- orthorhombic ScIr₂Sn₂ in Pmmn: DFT (r2SCAN) second-order elastic constant C44 60.4 GPa, second-order elastic constant C55 75.9 GPa, second-order elastic constant C66 74.5 GPa
- tetragonal HfNi₆Al in P4/mmm: DFT (r2SCAN) second-order elastic constant C11 288 GPa, second-order elastic constant C12 149 GPa, second-order elastic constant C13 168 GPa, second-order elastic constant C33 266 GPa, second-order elastic constant C44 136 GPa, second-order elastic constant C66 121 GPa
- orthorhombic ordered W₀.₀₆₂₅Mo₀.₉₃₇₅ in Cmmm: DFT (r2SCAN) second-order elastic constant C11 502 GPa, second-order elastic constant C12 163 GPa, second-order elastic constant C13 163 GPa, second-order elastic constant C22 444 GPa, second-order elastic constant C23 222 GPa, second-order elastic constant C33 440 GPa
- monoclinic SnV(PO₄)₂ in P2₁/m: r2SCAN+U second-order elastic constant C44 48.8 GPa, second-order elastic constant C55 44.1 GPa, second-order elastic constant C66 48.4 GPa, second-order elastic constant C15 2.5 GPa, second-order elastic constant C25 6.4 GPa, second-order elastic constant C35 -14.0 GPa
- MgNiPt2O6 in Cmmm: r2SCAN+U second-order elastic constant C44 34.2 GPa, second-order elastic constant C55 65.9 GPa, second-order elastic constant C66 106 GPa
- trigonal HfTaMoO₆ in P-31c: r2SCAN+U second-order elastic constant C11 382 GPa, second-order elastic constant C12 176 GPa, second-order elastic constant C13 127 GPa, second-order elastic constant C33 198 GPa, second-order elastic constant C44 109 GPa, second-order elastic constant C15 19.0 GPa
- tetragonal Ti₂TaIn in P4/mmm: DFT (r2SCAN) second-order elastic constant C11 174 GPa, second-order elastic constant C12 110 GPa, second-order elastic constant C13 89.2 GPa, second-order elastic constant C33 154 GPa, second-order elastic constant C44 89.2 GPa, second-order elastic constant C66 81.6 GPa
- orthorhombic Si₂Te in Cmcm: r2SCAN+rVV10 second-order elastic constant C11 123 GPa, second-order elastic constant C12 11.7 GPa, second-order elastic constant C13 9.0 GPa, second-order elastic constant C22 39.8 GPa, second-order elastic constant C23 23.8 GPa, second-order elastic constant C33 134 GPa
- monoclinic Mg₄Zn₃Ga₄ in P2/m: DFT (r2SCAN) second-order elastic constant C46 -0.2 GPa
- hexagonal CaLa₂Zn₆ in P6/mmm: DFT (r2SCAN) second-order elastic constant C11 110 GPa, second-order elastic constant C12 41.5 GPa, second-order elastic constant C13 37.9 GPa, second-order elastic constant C33 56.3 GPa, second-order elastic constant C44 19.9 GPa
- monoclinic Y₄NiTe₂Se in P2/m: r2SCAN+rVV10 second-order elastic constant C44 45.6 GPa, second-order elastic constant C55 43.0 GPa, second-order elastic constant C66 34.0 GPa, second-order elastic constant C15 -11.0 GPa, second-order elastic constant C25 18.2 GPa, second-order elastic constant C35 -1.7 GPa
- Y6Co2Ge in Immm: DFT (r2SCAN) second-order elastic constant C44 33.8 GPa, second-order elastic constant C55 21.6 GPa, second-order elastic constant C66 29.4 GPa
- monoclinic RbS₂IO₈ in C2/m: DFT (r2SCAN) second-order elastic constant C11 10.9 GPa, second-order elastic constant C12 7.5 GPa, second-order elastic constant C13 10.0 GPa, second-order elastic constant C22 98.2 GPa, second-order elastic constant C23 13.5 GPa, second-order elastic constant C33 17.1 GPa
- orthorhombic Fe₄PdPt₃ in Pmmm: DFT (r2SCAN) second-order elastic constant C44 139 GPa, second-order elastic constant C55 102 GPa, second-order elastic constant C66 102 GPa
- orthorhombic La₂Ni₃ in Cmce: DFT (r2SCAN) (remark: elastically unstable) second-order elastic constant C44 11.0 GPa, second-order elastic constant C55 35.0 GPa, second-order elastic constant C66 -4.6 GPa
- triclinic YVSe₄ in P-1: r2SCAN+rVV10 second-order elastic constant C11 56.9 GPa, second-order elastic constant C12 9.9 GPa, second-order elastic constant C13 13.3 GPa, second-order elastic constant C22 44.8 GPa, second-order elastic constant C23 6.8 GPa, second-order elastic constant C33 28.9 GPa
- BaCa2RhIn in P4/mmm: DFT (r2SCAN) second-order elastic constant C11 76.1 GPa, second-order elastic constant C12 17.2 GPa, second-order elastic constant C13 12.9 GPa, second-order elastic constant C33 106 GPa, second-order elastic constant C44 11.9 GPa, second-order elastic constant C66 17.3 GPa
- cubic Li₄Ga₃Si₃O₁₂Cl in P-43n: DFT (r2SCAN) second-order elastic constant C11 87.6 GPa, second-order elastic constant C12 44.1 GPa, second-order elastic constant C44 40.4 GPa
- hexagonal Co₃SnGe₂ in P6/mmm: DFT (r2SCAN) second-order elastic constant C11 317 GPa, second-order elastic constant C12 108 GPa, second-order elastic constant C13 85.7 GPa, second-order elastic constant C33 322 GPa, second-order elastic constant C44 86.7 GPa
- orthorhombic Ba₂Sr₆MnTi₇O₂₄ in Cmm2: r2SCAN+U second-order elastic constant C11 335 GPa, second-order elastic constant C12 72.9 GPa, second-order elastic constant C13 99.8 GPa, second-order elastic constant C22 332 GPa, second-order elastic constant C23 98.7 GPa, second-order elastic constant C33 261 GPa
- monoclinic BaAu₂Bi₂ in P2₁/m: r2SCAN+rVV10 second-order elastic constant C11 86.4 GPa, second-order elastic constant C12 51.2 GPa, second-order elastic constant C13 55.1 GPa, second-order elastic constant C22 82.9 GPa, second-order elastic constant C23 57.1 GPa, second-order elastic constant C33 79.5 GPa
- rock-salt radium oxide: DFT (r2SCAN) second-order elastic constant C11 116 GPa, second-order elastic constant C12 43.2 GPa, second-order elastic constant C44 29.7 GPa
- monoclinic Rb₅SbO₅ in C2: DFT (r2SCAN) second-order elastic constant C46 2.8 GPa
- Ni9Pt2Cu in P4/mmm: DFT (r2SCAN) second-order elastic constant C11 303 GPa, second-order elastic constant C12 172 GPa, second-order elastic constant C13 176 GPa, second-order elastic constant C33 292 GPa, second-order elastic constant C44 127 GPa, second-order elastic constant C66 126 GPa